Calculated properties

When Fe2Al2Se5 (P-3m1, trigonal) (double counting: following, kelvin: 600) is calculated with PBEsol+DMFT at 600 K, the spectral weight on magnetic ions normalised to the total at the poorer edge of the DMFT energy gap, assigned 0 if there is no gap or a broad band sets it is 5 %. When ThMn2Si2 (I4/mmm, tetragonal) (double counting: fixed, kelvin: 600) is calculated with r2SCAN+DMFT at 600 K with a fixed double counting, the spectral weight on magnetic ions normalised to the total at the poorer edge of the DMFT energy gap, assigned 0 if there is no gap or a broad band sets it is 0.00 %. When MnGa2O4 (Fd-3m, cubic) (double counting: following, kelvin: 600) is calculated with r2SCAN+DMFT at 600 K, the spectral weight on magnetic ions normalised to the total at the poorer edge of the DMFT energy gap, assigned 0 if there is no gap or a broad band sets it is 0.00 %. When HfCoPt2 (P4/mmm) (double counting: fixed, kelvin: 600) is calculated with r2SCAN+DMFT at 600 K with a fixed double counting, the spectral weight on magnetic ions normalised to the total at the poorer edge of the DMFT energy gap, assigned 0 if there is no gap or a broad band sets it is 0.00 %. When xifengite (Fe5Si3) (double counting: fixed, kelvin: 600) is calculated with r2SCAN+DMFT at 600 K with a fixed double counting, the spectral weight on magnetic ions normalised to the total at the poorer edge of the DMFT energy gap, assigned 0 if there is no gap or a broad band sets it is 0.00 %. When Mn2FeSi (F-43m, cubic) (double counting: fixed, kelvin: 600) is calculated with r2SCAN+DMFT at 600 K with a fixed double counting, the spectral weight on magnetic ions normalised to the total at the poorer edge of the DMFT energy gap, assigned 0 if there is no gap or a broad band sets it is 0.00 %. When Fe5Ge (P-3m1) (double counting: fixed, kelvin: 600) is calculated with r2SCAN+DMFT at 600 K with a fixed double counting, the spectral weight on magnetic ions normalised to the total at the poorer edge of the DMFT energy gap, assigned 0 if there is no gap or a broad band sets it is 0.00 %. We ran r2SCAN+DMFT at 600 K on monoclinic wolframite-type CuWO4 (double counting: following, kelvin: 600) and found that its spectral weight on magnetic ions normalised to the total at the poorer edge of the DMFT energy gap, assigned 0 if there is no gap or a broad band sets it is 55 %. When Fe3NiN (Pm-3m, cubic) (double counting: fixed, kelvin: 600) is calculated with r2SCAN+DMFT at 600 K with a fixed double counting, the spectral weight on magnetic ions normalised to the total at the poorer edge of the DMFT energy gap, assigned 0 if there is no gap or a broad band sets it is 0.00 %. When Heusler Co2TaGa (double counting: fixed, kelvin: 600) is calculated with r2SCAN+DMFT at 600 K with a fixed double counting, the spectral weight on magnetic ions normalised to the total at the poorer edge of the DMFT energy gap, assigned 0 if there is no gap or a broad band sets it is 0.00 %. We ran r2SCAN+DMFT at 600 K on Mn2VGe (Fm-3m) (double counting: following, kelvin: 600) and found that its spectral weight on magnetic ions normalised to the total at the poorer edge of the DMFT energy gap, assigned 0 if there is no gap or a broad band sets it is 0.00 %. We ran r2SCAN+DMFT at 600 K with a fixed double counting on MnFeGa (Pnma) (double counting: fixed, kelvin: 600) and found that its spectral weight on magnetic ions normalised to the total at the poorer edge of the DMFT energy gap, assigned 0 if there is no gap or a broad band sets it is 0.00 %. When Fe5Ga (Cmmm, orthorhombic) (double counting: fixed, kelvin: 600) is calculated with r2SCAN+DMFT at 600 K with a fixed double counting, the spectral weight on magnetic ions normalised to the total at the poorer edge of the DMFT energy gap, assigned 0 if there is no gap or a broad band sets it is 0.00 %. We ran r2SCAN+DMFT at 600 K with a fixed double counting on V6FeAl (Pm-3) (double counting: fixed, kelvin: 600) and found that its spectral weight on magnetic ions normalised to the total at the poorer edge of the DMFT energy gap, assigned 0 if there is no gap or a broad band sets it is 0.00 %. When L21 Ni2MnAl (double counting: fixed, kelvin: 600) is calculated with r2SCAN+DMFT at 600 K with a fixed double counting, the spectral weight on magnetic ions normalised to the total at the poorer edge of the DMFT energy gap, assigned 0 if there is no gap or a broad band sets it is 0.00 %.